DFT results

Ga5B3Sb8 [R3m] was studied in PBEsol (remark: metallic, and in good metals electrons carry most of the heat; the lattice part leaves out scattering by electrons, so may be too high), where its lowest optical phonon at the zone centre (negative if imaginary) equals 26.08 cm⁻¹, its mean lattice thermal conductivity at 300 K equals 18.68 W/(m K), its lattice thermal conductivity across the c axis at 300 K equals 21.52 W/(m K), its lattice thermal conductivity along the c axis at 300 K equals 12.98 W/(m K) and its mean lattice thermal conductivity at 300 K with a single isotope of each element equals 19.29 W/(m K).
TaPd5 [C2/m] was studied in PBEsol, where its lowest optical phonon at the zone centre (negative if imaginary) equals 110.5 cm⁻¹.
CaSiF6 [Fm-3m] was studied in r2SCAN, where its lowest optical phonon at the zone centre (negative if imaginary) equals -33.98 cm⁻¹, its mean electronic relative permittivity equals 1.784, its long-wavelength refractive index (mean over directions) equals 1.335 and its birefringence (extraordinary less ordinary index) equals 0.000.
Within r2SCAN, Ir5Si [Cmmm] is found to have a lowest optical phonon at the zone centre (negative if imaginary) of 81.81 cm⁻¹.
ordered AlP0.6Sb0.4 [I-4m2] was studied in PBEsol, where its lowest optical phonon at the zone centre (negative if imaginary) equals 50.35 cm⁻¹.
Within r2SCAN, ordered InAs0.75Sb0.25 [R3m] (biaxial ε∥ = -0.5%, (0001) plane) is found to have a lowest optical phonon at the zone centre (negative if imaginary) of 31.36 cm⁻¹.
Within r2SCAN, Ca2AlTaO6 [Fm-3m] is found to have a lowest optical phonon at the zone centre (negative if imaginary) of -196.2 cm⁻¹, a mean electronic relative permittivity of 4.024, a long-wavelength refractive index (mean over directions) of 2.006 and a birefringence (extraordinary less ordinary index) of 0.000.
ZrWTiN2 [Cc] was studied in PBEsol, where its lowest optical phonon at the zone centre (negative if imaginary) equals 134.7 cm⁻¹.
Within r2SCAN, Cu2HgPbSe4 [I-42m] is found to have a lowest optical phonon at the zone centre (negative if imaginary) of 37.49 cm⁻¹.
Within PET-OMat-S (machine-learned potential), Ba4P2IBr [P2/m] is found to have a lowest optical phonon at the zone centre (negative if imaginary) of 45.63 cm⁻¹.
Within PBEsol, ordered RuGe0.4Si0.6 [P4/mmm] is found to have a lowest optical phonon at the zone centre (negative if imaginary) of 65.55 cm⁻¹, a resistivity from phonons at 300 K (in the basal plane) of 4.890 μΩ cm, a resistivity from phonons at 300 K (along c) of 5.922 μΩ cm, an electron-phonon coupling constant λ of 0.170 and an electrons' mean free path at 300 K of 33.12 nm.
Within PBEsol, LaIr3Rh2 [P6/mmm] is found to have a lowest optical phonon at the zone centre (negative if imaginary) of 43.48 cm⁻¹.
Within HSE06+D3(BJ), uzonite (As4S5) (under 4 GPa pressure) is found to have a lowest optical phonon at the zone centre (negative if imaginary) of 38.13 cm⁻¹.
Within r2SCAN, Cr2Ta2C3 [C2/m] (+2% biaxial strain in the (010) plane) is found to have a lowest optical phonon at the zone centre (negative if imaginary) of 118.5 cm⁻¹.
CuF3 [C2/m] (biaxial ε∥ = -0.8%, (001) plane) was studied in r2SCAN+D3(BJ), where its lowest optical phonon at the zone centre (negative if imaginary) equals 165.8 cm⁻¹.
Within PET-OMAD-S (machine-learned potential), BaTa2O6 [C2/m] is found to have a lowest optical phonon at the zone centre (negative if imaginary) of 76.99 cm⁻¹, a mean lattice thermal conductivity at 300 K of 4.027 W/(m K) and a mean lattice thermal conductivity at 300 K with a single isotope of each element of 4.032 W/(m K).
Al3PAsSb [C2221] (at 3 GPa) was studied in r2SCAN, where its lowest optical phonon at the zone centre (negative if imaginary) equals 78.09 cm⁻¹, its mean lattice thermal conductivity at 300 K equals 35.46 W/(m K) and its mean lattice thermal conductivity at 300 K with a single isotope of each element equals 35.98 W/(m K).
Within PBEsol+SOC, MgZrAuZn [F-43m] is found to have a lowest optical phonon at the zone centre (negative if imaginary) of 102.3 cm⁻¹.
Within r2SCAN+D3(BJ), ZrMoS4 [Pm] (biaxial ε∥ = +3%, (001) plane) is found to have a lowest optical phonon at the zone centre (negative if imaginary) of 105.2 cm⁻¹.
Within PBEsol+D3, MgGa2Se4 [P-42m] is found to have a lowest optical phonon at the zone centre (negative if imaginary) of 73.16 cm⁻¹.
chalcopyrite ZnGeAs2 [I-42d] was studied in PET-OMAD-S (machine-learned potential), where its lowest optical phonon at the zone centre (negative if imaginary) equals 67.04 cm⁻¹.
Pd4Se [P-42_1c] (uniaxial strain ∥ [001]: +2.4%) was studied in r2SCAN, where its lowest optical phonon at the zone centre (negative if imaginary) equals 65.96 cm⁻¹.
Within HSE06, V7Cr [I4/mmm] is found to have a lowest optical phonon at the zone centre (negative if imaginary) of 106.5 cm⁻¹.
Within PET-OMat-S (machine-learned potential), TiPd7 [Fm-3m] ((001) plane strained biaxially by +3%, remaining dimensions unchanged) is found to have a lowest optical phonon at the zone centre (negative if imaginary) of -26.83 cm⁻¹.
ordered W0.5Mo0.5S1.75Se0.25 [P3m1] was studied in rVV10, where its lowest optical phonon at the zone centre (negative if imaginary) equals 16.70 cm⁻¹.
Within PET-OMat-S (machine-learned potential), Zn2Ga2Sn2BiSb5 [C2] is found to have a lowest optical phonon at the zone centre (negative if imaginary) of 30.42 cm⁻¹.
Within SevenNet-l3i5 (machine-learned potential), A15 Ti3Ir [Pm-3n] (+1.2% biaxial strain in the (001) plane) is found to have a lowest optical phonon at the zone centre (negative if imaginary) of 85.76 cm⁻¹.
Within PBEsol, LiAlSe2 [I-42d] (in the LiAlS2 lattice) is found to have a lowest optical phonon at the zone centre (negative if imaginary) of 53.12 cm⁻¹, a mean electronic relative permittivity of 5.413, a long-wavelength refractive index (mean over directions) of 2.326 and a birefringence (extraordinary less ordinary index) of 0.026.
Within r2SCAN, Sc2CuSn [F-43m] is found to have a lowest optical phonon at the zone centre (negative if imaginary) of 50.19 cm⁻¹.
Within r2SCAN, ordered Ga0.5Al0.5P [R-3m] ((0001) plane strained biaxially by +3%, remaining dimensions unchanged) is found to have a lowest optical phonon at the zone centre (negative if imaginary) of 38.56 cm⁻¹.
Within r2SCAN, ordered Ge0.4Sn0.6 [R3m] (biaxial ε∥ = +1.5%, (0001) plane) is found to have a lowest optical phonon at the zone centre (negative if imaginary) of 31.31 cm⁻¹.
Cs2MgSnTe4 [I-42m] was studied in r2SCAN, where its lowest optical phonon at the zone centre (negative if imaginary) equals 41.94 cm⁻¹, its mean electronic relative permittivity equals 5.404 and its long-wavelength refractive index (mean over directions) equals 2.325.